[HISS] W3MoS4Te4 (space group Cm): calculated smallest direct gap = 1.689 eV, hole mass (harmonic mean over directions) = 0.904 m_e
[rMS-RPBEl] DyCuSb2 (space group P4/nmm) (remark: doubtful: it includes the strain energy of another functional's geometry): energy of formation = -0.7 eV/atom
[HSE06 hybrid DFT] GeSi2 (space group I41/amd): volume = 21 Å³/atom
[HSE06 hybrid DFT] Cd2Zn2SSe3 (space group Amm2), Ga-on-Cd substitution, site fraction 1/8: substitution energy = 1.3 eV
[optB88-vdW] Nb2Se9 (space group C2/c), neutral Se vacancy (site 2 of 5), 44-atom cell, Se-rich (remark: doubtful: it includes the strain energy of another functional's geometry): defect formation energy = 0.7 eV
[HSE06 hybrid DFT] Mg7Y3Ru (space group P63/mmc), Ni substituting for Ru, 1 in 4: density of states within about 0.4 eV of the Fermi level = 0.552 states/eV per atom
[DFT-LDA] FeCoNiAl (space group F-43m), Ir-on-Co substitution, site fraction 1/8: density of states within about 0.4 eV of the Fermi level = 1.044 states/eV per atom, spin polarisation near the Fermi level = -57.14 %, net spin moment of the cell = 31.29 μB, largest spin moment on one atom = 2.556 μB
[r2SCAN meta-GGA] ordered Ta0.5Nb0.5C (11-20) (space group R3m), film 9.3 angstroms in thickness: surface energy = 3.5 J/m2
[HSE06 hybrid DFT] Sn3Ge2Si (010) (space group Cm), 8.6 Å layer with hydrogen surface passivation (remark: doubtful: this k-mesh is coarse for a metal): ionization energy = 4.9 eV
[DFT (PBEsol)] MnPd4Cu4 (space group I4/mmm): energy of formation = -0.1 eV/atom
[HSE06 hybrid DFT] Hg2Zn8S2Te3Se5 (space group C2): onset of strong absorption (10 per μm) = 2.570 eV, reflectance at 589 nm = 24.95 %, refractive index at 589 nm = 2.965, extinction coefficient at 589 nm = 0.289, refractive index at 193 nm = 2.345, extinction coefficient at 193 nm = 2.165
[DFT-LDA] TiMo2VS8 (space group P3m1), Sc substituting for Mo (site 1 of 2), 1 in 6 (remark: doubtful: it includes the strain energy of another functional's geometry): substitution energy = 0.2 eV